Calculated properties

At the r²SCAN+D3(BJ) level, the (110) surface of Sc2Zr2Ag [I4/mmm] (6.7 Å film) shows a surface energy of 1.56 J/m2.

According to HSE06, HfRhNiZn(100) surface [I$\bar{4}$m2] (film 6.0 angstroms in thickness) (remark: doubtful: it includes the strain energy of another functional's geometry) has a surface energy of 2.03 J/m2.

At the SevenNet-l3i5 (machine-learned potential) level, ordered GaAs$_{0.6}$Sb$_{0.4}$(100) surface [I$\bar{4}$m2] (film 6.2 angstroms in thickness) shows a surface energy of 0.49 J/m2.

According to r²SCAN, TaWMo$_{2}$(010) surface [Immm] (film 9.0 angstroms in thickness) has a surface energy of 3.09 J/m2.

According to r²SCAN+D3(BJ), MgBe$_{2}$Te$_{3}$(010) surface [Cc] (film 6.3 angstroms in thickness) has a surface energy of 0.55 J/m2.

According to AM05, TiNb$_{2}$Mn$_{3}$(110) surface [P4/mmm] (film 4.2 angstroms in thickness) (remark: doubtful: it includes the strain energy of another functional's geometry) has a surface energy of 2.82 J/m2.

At the vdW-DF2 level, the (10-10) surface of Y3Ni2AuIn3 [P-62m] (6.5 Å film) (remark: doubtful: it includes the strain energy of another functional's geometry) shows a surface energy of 0.96 J/m2.

At the GGA-PBEsol level, Y$_{2}$SiS(110) surface [I4$_{1}$/amd] (film 9.9 angstroms in thickness) shows a surface energy of 1.48 J/m2.

At the PET-OMat-S (machine-learned potential) level, RbAgC$_{2}$(110) surface [P4/mmm] (film 9.5 angstroms in thickness) shows a surface energy of 0.10 J/m2.

At the GGA-PBEsol level, PtCu(110) surface [Pmc2$_{1}$] (film 7.9 angstroms in thickness) shows a surface energy of 2.14 J/m2.

At the LDA level, CaZr$_{5}$N$_{6}$(010) surface [C2/m] (film 9.7 angstroms in thickness) (remark: doubtful: it includes the strain energy of another functional's geometry) shows a surface energy of 3.56 J/m2.

At the PET-OMAD-S (machine-learned potential) level, the (100) surface of Ta3TiC4 [I4/mmm] (8.8 Å film) shows a surface energy of 1.71 J/m2.

According to LDA, the (010) surface of Zr2CoNi [P21/m] (6.0 Å film) (remark: doubtful: it includes the strain energy of another functional's geometry) has a surface energy of 2.28 J/m2.

At the GGA-PBEsol level, CaLaCuTe$_{3}$(010) surface [P2$_{1}$/m] (film 6.4 angstroms in thickness) shows a surface energy of 0.69 J/m2.

At the SOGGA level, CeIr$_{2}$Ge$_{2}$(100) surface [P4/nmm] (film 8.4 angstroms in thickness) (remark: doubtful: it includes the strain energy of another functional's geometry) shows a surface energy of 1.69 J/m2.

According to r²SCAN+rVV10, Y$_{3}$Ru$_{2}$Ni(101) surface [P4/mmm] (film 9.6 angstroms in thickness) has a surface energy of 2.09 J/m2.